{"compound": "Ti(OH)3-OSi(OH)3 + HF2⁻ reaction in water (Ti–O bond breaking, Ti silicate cluster model)", "system": "3 further explicit waters, etchant at 1 mol/L, an alternative to the lowest path found, a path on which the metal first binds the new group", "method": "PBE0-D3(BJ)/SMD//B3LYP-D4", "remark": "this method missed its lab check; the metal has fewer neighbors than in many solids, so may react far more easily than its film; the metal may hold too few waters; ωB97M-V's barriers on metals are below measured ones; forms with a further bridge, which can be much lower, were left out", "overall free-energy barrier ΔG‡ (25 °C, largest climb from the reactants or any earlier minimum) [kJ/mol]": 49.8}
{"compound": "the aqueous cleavage of the Hf-O bond of Hf(OH)3-OAl(OH)2(H2O) (a cluster model of doped or mixed HfO2) by HF2⁻", "system": "3 further explicit waters, etchant at 1 mol/L, an alternative to the lowest path found, a path on which the metal first binds the new group", "method": "LC-ωPBE-D3(BJ)/SMD//B3LYP-D4", "remark": "this method missed its lab check; the metal has fewer neighbors than in many solids, so may react far more easily than its film; the metal may hold too few waters; ωB97M-V's barriers on metals are below measured ones; forms with a further bridge, which can be much lower, were left out", "overall free-energy barrier ΔG‡ (25 °C, largest climb from the reactants or any earlier minimum) [kJ/mol]": 66.4}
{"compound": "the aqueous cleavage of the Hf-O bond of Hf(OH)3-OSi(OH)3 (a cluster model of a silicate of Hf) by HCl", "system": "3 further explicit waters, etchant at 1 mol/L, its parts already together, a path on which the metal first binds the new group", "method": "ωB97M-V/C-PCM//B3LYP-D4", "remark": "this method missed its lab check; rough, as its top isn't a saddle; the metal has fewer neighbors than in many solids, so may react far more easily than its film; the metal may hold too few waters; ωB97M-V's barriers on metals are below measured ones; forms with a further bridge, which can be much lower, were left out", "overall free-energy barrier ΔG‡ (25 °C, largest climb from the reactants or any earlier minimum) [kJ/mol]": 83.7, "log10 of the per-bond transition state theory rate in s⁻¹ at 25 °C with 1 M preformed etchant complex": -1.9}
{"compound": "H3O⁺-mediated Si–O bond hydrolysis in Si(CH3)(OH)2–OSi(OH)3 (low-k SiCOH cluster model) in aqueous solution", "system": "3 further explicit waters, etchant at 1 mol/L, an alternative to the lowest path found, direct path with no adduct", "method": "r2SCAN-D4/SMD//B3LYP-D4", "remark": "this method missed its lab check; probably too high, as the hydronium must stay beside the bond", "overall free-energy barrier ΔG‡ (25 °C, largest climb from the reactants or any earlier minimum) [kJ/mol]": 92.4}
{"compound": "the aqueous oxidation of the Si-Ge bond of SiH2(OH)-GeH3 (a cluster model of SiGe) by peracetic acid", "system": "3 further explicit waters, etchant at 1 mol/L, multistep oxidation", "method": "ωB97M-V/SMD//B3LYP-D4", "remark": "this method missed its lab check; ωB97M-V's barriers for Ge and SiGe are far above those from measured etch rates", "overall free-energy barrier ΔG‡ (25 °C, largest climb from the reactants or any earlier minimum) [kJ/mol]": 81.2, "common logarithm of the transition-state theory (TST) rate per bond per second in 1 molar etchant at 25 °C": -1.4, "log10 of the dilute-limit bimolecular TST rate constant per bond in M⁻¹ s⁻¹ at 25 °C": -1.4}
{"compound": "breaking of the germanium-germanium bond in Ge(GeH3)F2-GeH3 (a molecular model of germanium) by the OH⁻ ion in water", "system": "3 further explicit waters, etchant at 1 mol/L, associative path", "method": "PBE0-D3(BJ)/SMD//B3LYP-D4", "remark": "this method missed its lab check; ωB97M-V's barriers for Ge and SiGe are far above those from measured etch rates", "overall free-energy barrier ΔG‡ (25 °C, largest climb from the reactants or any earlier minimum) [kJ/mol]": 96.5, "common logarithm of the transition-state theory (TST) rate per bond per second in 1 molar etchant at 25 °C": -4.1}
{"compound": "Si-N bond breaking in silicon nitride (modeled by the cluster Si(NH2)2(OH)-NHSiH3) by an aqueous etchant of HF plus HCl", "system": "3 further explicit waters, etchant at 1 mol/L, its parts already together, an alternative to the lowest path found, associative path", "method": "r2SCAN-D4/SMD//B3LYP-D4", "remark": "this method missed its lab check; the vibrations don't confirm a saddle; ωB97M-V's Si-N barriers are far below those from measured etch rates", "overall free-energy barrier ΔG‡ (25 °C, largest climb from the reactants or any earlier minimum) [kJ/mol]": 33.9}
{"compound": "the aqueous cleavage of the Si-O bond of Si(OH)2-O in the ring Si(OH)2O(SiH2O)4 (a cluster model of SiO2) by HF", "system": "3 further explicit waters, etchant at 1 mol/L, associative path", "method": "r2SCAN-D4/SMD//B3LYP-D4", "remark": "this method missed its lab check", "overall free-energy barrier ΔG‡ (25 °C, largest climb from the reactants or any earlier minimum) [kJ/mol]": 42.4, "common logarithm of the transition-state theory (TST) rate per bond per second in 1 molar etchant at 25 °C": 5.4}
{"compound": "the aqueous cleavage of the In-P bond of In(OH)2(H2O)-PH2 (a cluster model of InP) by OH⁻", "system": "3 further explicit waters, etchant at 1 mol/L, hydrolysis", "method": "ωB97M-V/C-PCM//B3LYP-D4", "remark": "this method missed its lab check; the metal has fewer neighbors than in many solids, so may react far more easily than its film; the metal may hold too few waters; ωB97M-V's barriers on metals are below measured ones", "overall free-energy barrier ΔG‡ (25 °C, largest climb from the reactants or any earlier minimum) [kJ/mol]": 127.1, "common logarithm of the transition-state theory (TST) rate per bond per second in 1 molar etchant at 25 °C": -9.5}
{"compound": "the aqueous cleavage of the Si-O bond of Si(OH)3-OH by acid hydrolysis with H3O⁺", "system": "3 further explicit waters, etchant at 1 mol/L, associative path", "method": "LC-ωPBE-D3(BJ)/SMD//B3LYP-D4", "remark": "this method missed its lab check; probably too high, as the hydronium must stay beside the bond", "overall free-energy barrier ΔG‡ (25 °C, largest climb from the reactants or any earlier minimum) [kJ/mol]": 69.1, "common logarithm of the transition-state theory (TST) rate per bond per second in 1 molar etchant at 25 °C": 0.7}
{"compound": "aqueous Si–N cleavage of the Si(NHSiH3)2(NH2)-NHSiH3 cluster model of SiN_x with water as the reactant and H3PO4 as the promoter", "system": "3 further explicit waters, etchant at 1 mol/L, an alternative to the lowest path found, associative path", "method": "PBE0-D3(BJ)/SMD//B3LYP-D4", "remark": "this method missed its lab check; ωB97M-V's Si-N barriers are far below those from measured etch rates", "overall free-energy barrier ΔG‡ (25 °C, largest climb from the reactants or any earlier minimum) [kJ/mol]": 35.0}
{"compound": "the aqueous cleavage of the Ge-H bond of Ge(SiH3)F2-H (a cluster model of SiGe) by water", "system": "3 further explicit waters, in pure water, associative path", "method": "DLPNO-CCSD(T)/CBS//B3LYP-D4 plus ωB97M-V/SMD solvation", "remark": "this method missed its lab check; ωB97M-V's barriers for Ge and SiGe are far above those from measured etch rates", "overall free-energy barrier ΔG‡ (25 °C, largest climb from the reactants or any earlier minimum) [kJ/mol]": 134.0, "log10 of the reaction rate per bond in 1/s from the Eyring equation for pure water at 25 °C": -10.7}
{"compound": "Si-O bond breaking by H2SO4(aq) in SiO2 modeled as a Si(OSiH3)2F-OSiH3 cluster", "system": "3 further explicit waters, etchant at 1 mol/L, its parts already together, associative path", "method": "PBE0-D3(BJ)/SMD//B3LYP-D4", "remark": "this method missed its lab check", "overall free-energy barrier ΔG‡ (25 °C, largest climb from the reactants or any earlier minimum) [kJ/mol]": 78.3, "log10 of the per-bond transition state theory rate in s⁻¹ at 25 °C with 1 M preformed etchant complex": -0.9}
{"compound": "Ge–H bond oxidation in Ge(GeH3)2(OH)-H (germanium cluster model) by aqueous peracetic acid (PAA)", "system": "3 further explicit waters, etchant at 1 mol/L, one-step oxidation", "method": "r2SCAN-D4/SMD//B3LYP-D4", "remark": "this method missed its lab check; B3LYP-D4 and ωB97M-V disagree, so the saddle may be misplaced; ωB97M-V's barriers for Ge and SiGe are far above those from measured etch rates", "overall free-energy barrier ΔG‡ (25 °C, largest climb from the reactants or any earlier minimum) [kJ/mol]": 52.8, "common logarithm of the transition-state theory (TST) rate per bond per second in 1 molar etchant at 25 °C": 3.5}
{"compound": "aqueous cleavage of the Si-O bond of SiF2-O in the ring SiF2O(SiH2O) (a cluster model of strained SiO2) by F⁻", "system": "3 further explicit waters, etchant at 1 mol/L, associative path", "method": "ωB97M-V/C-PCM//B3LYP-D4", "remark": "this method missed its lab check; rough, as its top isn't a saddle", "overall free-energy barrier ΔG‡ (25 °C, largest climb from the reactants or any earlier minimum) [kJ/mol]": 43.8, "common logarithm of the transition-state theory (TST) rate per bond per second in 1 molar etchant at 25 °C": 5.1}
{"compound": "aqueous cleavage of the Si-C bond of Si(OH)3-C≡CH (a cluster model of a low-k film, as made or after a plasma) by water", "system": "3 further explicit waters, in pure water, an alternative to the lowest path found, associative path", "method": "r2SCAN-D4/SMD//B3LYP-D4", "remark": "this method missed its lab check", "overall free-energy barrier ΔG‡ (25 °C, largest climb from the reactants or any earlier minimum) [kJ/mol]": 99.8}
{"compound": "Si–Br bond scission via acid hydrolysis with H3O⁺(aq) in the post-halogen-etch silicon model cluster Si(SiH3)3–Br", "system": "3 further explicit waters, etchant at 1 mol/L, associative path", "method": "PBE0-D3(BJ)/SMD//B3LYP-D4", "remark": "this method missed its lab check; rough, as its top isn't a saddle; probably too high, as the hydronium must stay beside the bond", "overall free-energy barrier ΔG‡ (25 °C, largest climb from the reactants or any earlier minimum) [kJ/mol]": 90.0, "common logarithm of the transition-state theory (TST) rate per bond per second in 1 molar etchant at 25 °C": -3.0}
{"compound": "wet-chemical oxidation of the Ge–Ge bond in the germanium model GeH(GeH3)2-GeH3 with aqueous H2O2 as the oxidant", "system": "3 further explicit waters, etchant at 1 mol/L, one-step oxidation", "method": "ωB97M-V/C-PCM//B3LYP-D4", "remark": "this method missed its lab check; B3LYP-D4 and ωB97M-V disagree, so the saddle may be misplaced; probably too high, as this functional overestimates saddles with a long O-O bond; ωB97M-V's barriers for Ge and SiGe are far above those from measured etch rates", "overall free-energy barrier ΔG‡ (25 °C, largest climb from the reactants or any earlier minimum) [kJ/mol]": 180.0, "common logarithm of the transition-state theory (TST) rate per bond per second in 1 molar etchant at 25 °C": -18.7}
{"compound": "the aqueous cleavage of the Si-O bond of Si(CH3)2(OH)-OSi(OH)3 (a cluster model of a low-k organosilicate) by water", "system": "3 further explicit waters, in pure water, associative path", "method": "r2SCAN-D4/SMD//B3LYP-D4", "remark": "this method missed its lab check", "overall free-energy barrier ΔG‡ (25 °C, largest climb from the reactants or any earlier minimum) [kJ/mol]": 122.7, "log10 of the reaction rate per bond in 1/s from the Eyring equation for pure water at 25 °C": -8.7}
{"compound": "Si-O bond breaking by H3PO4(aq) in SiO2 modeled as a SiF3-OSiH3 cluster", "system": "3 further explicit waters, etchant at 1 mol/L, associative path", "method": "ωB97M-V/C-PCM//B3LYP-D4", "remark": "this method missed its lab check", "overall free-energy barrier ΔG‡ (25 °C, largest climb from the reactants or any earlier minimum) [kJ/mol]": 56.8, "common logarithm of the transition-state theory (TST) rate per bond per second in 1 molar etchant at 25 °C": 2.8}
{"compound": "the aqueous cleavage of the Si-Si bond of Si(OSiH3)(SiH3)(OH)-SiH3 (a cluster model of silicon with oxygen) by HF2⁻", "system": "3 further explicit waters, etchant at 1 mol/L, associative path", "method": "ωB97M-V/C-PCM//B3LYP-D4", "remark": "this method missed its lab check", "overall free-energy barrier ΔG‡ (25 °C, largest climb from the reactants or any earlier minimum) [kJ/mol]": 49.8, "common logarithm of the transition-state theory (TST) rate per bond per second in 1 molar etchant at 25 °C": 4.1}
{"compound": "aqueous cleavage of the B-O bond of [B(OH)F2-OSiH3]⁻ (a cluster model of borosilicate glass) by HF with H3O⁺", "system": "3 further explicit waters, etchant at 1 mol/L, its parts already together, dissociative path", "method": "DLPNO-CCSD(T)/CBS//B3LYP-D4 plus ωB97M-V/SMD solvation", "remark": "this method missed its lab check", "overall free-energy barrier ΔG‡ (25 °C, largest climb from the reactants or any earlier minimum) [kJ/mol]": 38.5, "log10 of the per-bond transition state theory rate in s⁻¹ at 25 °C with 1 M preformed etchant complex": 6.0}
{"compound": "the aqueous cleavage of the Si-O bond of Si(CH3)2(OH)-OSiH3 (a cluster model of a low-k organosilicate) by HF2⁻", "system": "3 further explicit waters, etchant at 1 mol/L, associative path", "method": "PBE0-D3(BJ)/SMD//B3LYP-D4", "remark": "this method missed its lab check", "overall free-energy barrier ΔG‡ (25 °C, largest climb from the reactants or any earlier minimum) [kJ/mol]": 74.8, "common logarithm of the transition-state theory (TST) rate per bond per second in 1 molar etchant at 25 °C": -0.3}
{"compound": "the aqueous cleavage of the Si-N bond of Si(OH)3-NHSiH3 (a cluster model of silicon nitride) by F⁻", "system": "1 further explicit water, etchant at 1 mol/L, associative path", "method": "DLPNO-CCSD(T)/CBS//B3LYP-D4 plus ωB97M-V/SMD solvation", "remark": "this method missed its lab check; with so few waters the separated reactants lie too high, so the etchant seems too reactive; ωB97M-V's Si-N barriers are far below those from measured etch rates", "overall free-energy barrier ΔG‡ (25 °C, largest climb from the reactants or any earlier minimum) [kJ/mol]": 49.4, "common logarithm of the transition-state theory (TST) rate per bond per second in 1 molar etchant at 25 °C": 4.1}
{"compound": "the aqueous cleavage of the Si-N bond of Si(NH2)3-N(CH3)2 (a cluster model of SiCN) by water", "system": "3 further explicit waters, in pure water, associative path", "method": "ωB97M-V/SMD//B3LYP-D4", "remark": "this method missed its lab check; ωB97M-V's Si-N barriers are far below those from measured etch rates", "overall free-energy barrier ΔG‡ (25 °C, largest climb from the reactants or any earlier minimum) [kJ/mol]": 52.5, "log10 of the reaction rate per bond in 1/s from the Eyring equation for pure water at 25 °C": 3.6}
{"compound": "the aqueous cleavage of the Ge-S bond of Ge(OH)3-SGeH3 (a cluster model of sulfur-passivated germanium) by HF with H3O⁺", "system": "3 further explicit waters, etchant at 1 mol/L, its parts already together, associative path", "method": "LC-ωPBE-D3(BJ)/SMD//B3LYP-D4", "remark": "this method missed its lab check", "overall free-energy barrier ΔG‡ (25 °C, largest climb from the reactants or any earlier minimum) [kJ/mol]": 71.5, "log10 of the per-bond transition state theory rate in s⁻¹ at 25 °C with 1 M preformed etchant complex": 0.3}
{"compound": "the aqueous cleavage of the Si-H bond of Si(OH)F2-H by HF2⁻", "system": "3 further explicit waters, etchant at 1 mol/L, associative path", "method": "r2SCAN-D4/SMD//B3LYP-D4", "remark": "this method missed its lab check", "Gibbs energy of activation at 25 °C taken as the largest increase from the reactants or any preceding minimum on or off the reaction path [kJ/mol]": 39.6, "common logarithm of the transition-state theory (TST) rate per bond per second in 1 molar etchant at 25 °C": 5.8}
{"compound": "Si–Si bond rupture in aqueous medium with HCl as the etching species (silicon represented by the cluster SiH2(SiH3)–SiH3)", "system": "3 further explicit waters, etchant at 1 mol/L, its parts already together, direct path with no adduct", "method": "r2SCAN-D4/SMD//B3LYP-D4", "remark": "this method missed its lab check", "overall free-energy barrier ΔG‡ (25 °C, largest climb from the reactants or any earlier minimum) [kJ/mol]": 133.0, "log10 of the per-bond transition state theory rate in s⁻¹ at 25 °C with 1 M preformed etchant complex": -10.5}
{"compound": "Ga-N bond breaking by HF(aq) in GaN modeled as a GaCl2(H2O)-NH2 cluster", "system": "3 further explicit waters, etchant at 1 mol/L, a path on which the metal first binds the new group", "method": "PBE0-D3(BJ)/SMD//B3LYP-D4", "remark": "this method missed its lab check; the metal has fewer neighbors than in many solids, so may react far more easily than its film; the metal may hold too few waters; ωB97M-V's barriers on metals are below measured ones", "overall free-energy barrier ΔG‡ (25 °C, largest climb from the reactants or any earlier minimum) [kJ/mol]": 49.4, "common logarithm of the transition-state theory (TST) rate per bond per second in 1 molar etchant at 25 °C": 4.1}
{"compound": "Ta-O bond breaking by HF(aq) in Ta2O5 modeled as a TaO(OH)2-OTaO(OH)2 cluster", "system": "3 further explicit waters, etchant at 1 mol/L, a path on which the metal first binds the new group", "method": "r2SCAN-D4/SMD//B3LYP-D4", "remark": "this method missed its lab check; the metal has fewer neighbors than in many solids, so may react far more easily than its film; the metal may hold too few waters; ωB97M-V's barriers on metals are below measured ones; forms with a further bridge, which can be much lower, were left out", "overall free-energy barrier ΔG‡ (25 °C, largest climb from the reactants or any earlier minimum) [kJ/mol]": 92.4, "common logarithm of the transition-state theory (TST) rate per bond per second in 1 molar etchant at 25 °C": -3.4}
{"compound": "Si–N bond cleavage by F⁻ in the silicon nitride cluster model Si(NH2)2F-NHSiH3 in aqueous solution", "system": "4 further explicit waters, etchant at 1 mol/L, associative path", "method": "r2SCAN-D4/SMD//B3LYP-D4", "remark": "this method missed its lab check; probably overstates the barrier, as another protonated group would leave first; ωB97M-V's Si-N barriers are far below those from measured etch rates", "overall free-energy barrier ΔG‡ (25 °C, largest climb from the reactants or any earlier minimum) [kJ/mol]": 71.7, "common logarithm of the transition-state theory (TST) rate per bond per second in 1 molar etchant at 25 °C": 0.2}
{"compound": "Si–Si oxidation by HO2⁻(aq) in silicon modeled as the SiHF2-SiH3 cluster", "system": "3 further explicit waters, etchant at 1 mol/L, a second alternative to the lowest path found, multistep oxidation", "method": "ωB97M-V/C-PCM//B3LYP-D4", "remark": "this method missed its lab check; rough, as a constrained structure stands in for a saddle", "overall free-energy barrier ΔG‡ (25 °C, largest climb from the reactants or any earlier minimum) [kJ/mol]": 77.3}